{"formula": "SnCuAu2", "sg": "No. 225", "xc": "LAK", "average volume per atom [Å³ per atom]": 19.1}
{"formula": "Sn2CdMgSb4", "sg": "No. 82", "xc": "PET-OMAD-S (machine-learned potential)", "ΔEf [eV/atom]": -0.05}